PBE predicts that N-phase NbNaO₃ has a shear modulus (Hill average) of 43.38 GPa, a Young's modulus (Hill average) of 114.1 GPa, an energy relative to the R-3 structure of 9.02 meV/atom, a Poisson's ratio (Hill average) of 0.315 and a longitudinal speed of sound in a polycrystal of 6.037 km/s.

LDA gives wurtzite AlAs (P63mc) (+1.5% uniaxial strain along [1-100]) an energy relative to the unstrained cell of 1.656 meV/atom and a uniaxial stress, positive in tension of 1.630 GPa.

PET-OMat-S (machine-learned potential) gives Na2ZnBr4 (Pnma) (-2.25% biaxial strain in the (001) plane) an energy relative to the unstrained cell of 2.195 meV/atom and a mean in-plane stress, positive in tension of -0.514 GPa.

PET-OMat-S (machine-learned potential) gives cubic ZrBaO₃ (P = 3 GPa) a lowest optical phonon at the zone centre (negative if imaginary) of 110.1 cm⁻¹.

MACE-MPA-0 (machine-learned potential) gives MoGeSi (I4mm) a shear modulus (Hill average) of 143.7 GPa, a Young's modulus (Hill average) of 344.1 GPa, an elastic constant C11 of 381.8 GPa, an elastic constant C12 of 116.4 GPa, an elastic constant C13 of 84.61 GPa and an elastic constant C33 of 372.1 GPa.

PBEsol predicts that TlZnAg₆ (P4/mmm, No. 123) (remark: doubtful: it includes the strain energy of another functional's geometry) has a formation energy of 0.05 eV/atom.

LDA gives a two-dimensional (2D) nanosheet of PtSeTe (+1% in-plane biaxial strain) a density of states within about 0.2 eV of the Fermi level of 0.311 states/eV per atom.

PBE gives ZnSiPSb (Pmm2, No. 25) a mean Fermi velocity of 3.059 10⁵ m/s.

r2SCAN predicts that Al₂Co (Cmmm, No. 65) (P = 10 GPa) has a density of states within about 0.2 eV of the Fermi level of 0.361 states/eV per atom.

PET-OMat-S+D3(BJ) (machine-learned potential) gives HgCdC2O6 (R-3) (+4.5% biaxial strain in the (0001) plane, other dimensions held) an energy relative to the unstrained cell of 35.21 meV/atom and a mean in-plane stress, positive in tension of 9.161 GPa.

LDA predicts that ZnCuSi2 (Pmn21) has a density of states within about 0.2 eV of the Fermi level of 0.373 states/eV per atom.

PBE+D3(BJ) predicts that Sn₂LaKO₆ (P4/mmm, No. 123) (+1% uniaxial deformation along [001]) (remark: doubtful) has a hole mass (harmonic mean over directions) of 1.931 m_e.